Q: What does DFT-LDA give for Sb_Cu⁰ in cubic InCu4Sb in F-43m (24-atom cell, from the pure elements) (remark: doubtful)?
A: The defect formation energy is 1.53 eV.

Q: What does DFT (PBEsol) give for monoclinic Ni2Fe2Zr7HfAs4 in Cm?
A: The E_f is -0.83 eV atom⁻¹.

Task: estimate the MACE-MPA-0 (machine-learned potential) result for tetragonal NiRu2GeSi2 in P4/mmm.
Answer: lowest ω_opt(Γ) (< 0 if imaginary) 68.11 cm⁻¹

Task: estimate the r2SCAN+rVV10 result for the (10-10) surface plane of trigonal Mg2K2Si2O7 in P-31m (8.8 Å film).
Answer: E_surf 1.00 J/m^2

Task: estimate the r2SCAN meta-GGA result for In4Al2P3As3 in Pmm2.
Answer: a 4.129 Å, unit-cell parameter b 4.147 Å and length of lattice vector c 17.61 Å

Task: estimate the HSE06 hybrid DFT result for the (001) surface plane of orthorhombic Ga2PtCa in Cmcm (3.5 Å film) (remark: doubtful).
Answer: E_vac − EF 3.38 eV

Task: estimate the TASK result for the (11-20) surface plane of trigonal NaKGe2As2 in P3m1 (5.7 Å film).
Answer: valence band maximum below the vacuum level 3.19 eV

Q: What does r2SCAN+D3(BJ)+SOC give for the (11-20) surface plane of hexagonal RuMoGe in P-6m2 (4.2 Å film)?
A: The electronic density of states near the Fermi level (within about 0.2 eV) is 0.795 states/eV per atom.

Q: What does HISS give for the (11-20) surface plane of rhombohedral Ga3InBP5 in R3m (7.6 Å film)?
A: The valence band maximum below the vacuum level is 5.98 eV.

Task: estimate the BEEF-vdW result for a neutral V vacancy in Nb4VSi3 in C2/c (32-atom cell).
Answer: electronic density of states near the Fermi level (within about 0.4 eV) 0.649 states/eV per atom

Task: estimate the HSE03 result for the (001) surface plane of monoclinic ScLuY2O6 in P2_1/c (8.6 Å film).
Answer: electron affinity χ 2.23 eV

Q: What does r2SCAN meta-GGA give for the (110) surface plane of L10 HgPt (12.6 Å film)?
A: The E_vac − EF is 4.72 eV.